{"compound": "monoclinic Hf4FeC3P2", "space_group": "P21/m", "method": "r²SCAN", "shear modulus [GPa]": 147, "Young's modulus [GPa]": 352}